{"formula": "calcium pyroniobate", "sg": "P21", "xc": "r2SCAN", "square root of the per-axis mean-square displacement (MSD) of Ca at 298 K [angstrom]": 0.089, "square root of the per-axis mean-square displacement (MSD) of Nb at 298 K [angstrom]": 0.062, "square root of the per-axis mean-square displacement (MSD) of O at 298 K [angstrom]": 0.085}
{"formula": "delta-strontium metasilicate", "xc": "r2SCAN", "square root of the per-axis mean-square displacement (MSD) of Sr at 298 K [angstrom]": 0.091, "square root of the per-axis mean-square displacement (MSD) of Si at 298 K [angstrom]": 0.077, "square root of the per-axis mean-square displacement (MSD) of O at 298 K [angstrom]": 0.096}
{"formula": "Sr8N4S", "sg": "F-43m", "xc": "r²SCAN+rVV10", "square root of the per-axis mean-square displacement (MSD) of Sr at 298 K [angstrom]": 0.119, "square root of the per-axis mean-square displacement (MSD) of N at 298 K [angstrom]": 0.124, "square root of the per-axis mean-square displacement (MSD) of S at 298 K [angstrom]": 0.144}
{"formula": "BaTb2S4", "sg": "Pnma", "xc": "r²SCAN+rVV10", "square root of the per-axis mean-square displacement (MSD) of Ba at 298 K [angstrom]": 0.092, "square root of the per-axis mean-square displacement (MSD) of Tb at 298 K [angstrom]": 0.085, "square root of the per-axis mean-square displacement (MSD) of S at 298 K [angstrom]": 0.090}
{"formula": "BiCoSeO6", "sg": "P-31c", "xc": "r²SCAN+U", "square root of the per-axis mean-square displacement (MSD) of Bi at 298 K [angstrom]": 0.076, "square root of the per-axis mean-square displacement (MSD) of Co at 298 K [angstrom]": 0.057, "square root of the per-axis mean-square displacement (MSD) of Se at 298 K [angstrom]": 0.056, "square root of the per-axis mean-square displacement (MSD) of O at 298 K [angstrom]": 0.079}
{"formula": "La3NiPd2Sn3", "sg": "P-62m", "xc": "r2SCAN", "square root of the per-axis mean-square displacement (MSD) of La at 298 K [angstrom]": 0.085, "square root of the per-axis mean-square displacement (MSD) of Ni at 298 K [angstrom]": 0.100, "square root of the per-axis mean-square displacement (MSD) of Pd at 298 K [angstrom]": 0.104, "square root of the per-axis mean-square displacement (MSD) of Sn at 298 K [angstrom]": 0.084}
{"formula": "Mn3Si", "sg": "Fm-3m", "xc": "r2SCAN", "square root of the per-axis mean-square displacement (MSD) of Mn at 298 K [angstrom]": 0.064, "square root of the per-axis mean-square displacement (MSD) of Si at 298 K [angstrom]": 0.077}
{"formula": "La2MgS4", "sg": "Pnma", "xc": "r²SCAN+rVV10", "square root of the per-axis mean-square displacement (MSD) of La at 298 K [angstrom]": 0.108, "square root of the per-axis mean-square displacement (MSD) of Mg at 298 K [angstrom]": 0.122, "square root of the per-axis mean-square displacement (MSD) of S at 298 K [angstrom]": 0.115}
{"formula": "Mg3CoO4", "sg": "Cmmm", "xc": "r²SCAN+U", "square root of the per-axis mean-square displacement (MSD) of Mg at 298 K [angstrom]": 0.064, "square root of the per-axis mean-square displacement (MSD) of Co at 298 K [angstrom]": 0.061, "square root of the per-axis mean-square displacement (MSD) of O at 298 K [angstrom]": 0.065}
{"formula": "Al3BC3", "sg": "P63cm", "xc": "r2SCAN", "square root of the per-axis mean-square displacement (MSD) of Al at 298 K [angstrom]": 0.066, "square root of the per-axis mean-square displacement (MSD) of B at 298 K [angstrom]": 0.071, "square root of the per-axis mean-square displacement (MSD) of C at 298 K [angstrom]": 0.066}
{"formula": "LaInPO", "sg": "R-3m", "xc": "r2SCAN", "square root of the per-axis mean-square displacement (MSD) of La at 298 K [angstrom]": 0.073, "square root of the per-axis mean-square displacement (MSD) of In at 298 K [angstrom]": 0.091, "square root of the per-axis mean-square displacement (MSD) of P at 298 K [angstrom]": 0.083, "square root of the per-axis mean-square displacement (MSD) of O at 298 K [angstrom]": 0.087}
{"formula": "NiHf2S4", "sg": "Cm", "xc": "r2SCAN", "square root of the per-axis mean-square displacement (MSD) of Ni at 298 K [angstrom]": 0.087, "square root of the per-axis mean-square displacement (MSD) of Hf at 298 K [angstrom]": 0.076, "square root of the per-axis mean-square displacement (MSD) of S at 298 K [angstrom]": 0.077}
{"formula": "Ba2SrCaTe4", "sg": "P2/m", "xc": "r²SCAN+rVV10", "square root of the per-axis mean-square displacement (MSD) of Ba at 298 K [angstrom]": 0.110, "square root of the per-axis mean-square displacement (MSD) of Sr at 298 K [angstrom]": 0.109, "square root of the per-axis mean-square displacement (MSD) of Ca at 298 K [angstrom]": 0.119, "square root of the per-axis mean-square displacement (MSD) of Te at 298 K [angstrom]": 0.109}
{"formula": "Te2SO7", "sg": "Pmn21", "xc": "r²SCAN+rVV10", "square root of the per-axis mean-square displacement (MSD) of Te at 298 K [angstrom]": 0.087, "square root of the per-axis mean-square displacement (MSD) of S at 298 K [angstrom]": 0.095, "square root of the per-axis mean-square displacement (MSD) of O at 298 K [angstrom]": 0.118}
{"formula": "Ba2Sc2O5", "sg": "Pnma", "xc": "r2SCAN", "square root of the per-axis mean-square displacement (MSD) of Ba at 298 K [angstrom]": 0.084, "square root of the per-axis mean-square displacement (MSD) of Sc at 298 K [angstrom]": 0.075, "square root of the per-axis mean-square displacement (MSD) of O at 298 K [angstrom]": 0.094}
{"formula": "T2-MgAl2C2", "sg": "P-3m1", "xc": "r2SCAN", "square root of the per-axis mean-square displacement (MSD) of Mg at 298 K [angstrom]": 0.088, "square root of the per-axis mean-square displacement (MSD) of Al at 298 K [angstrom]": 0.062, "square root of the per-axis mean-square displacement (MSD) of C at 298 K [angstrom]": 0.066}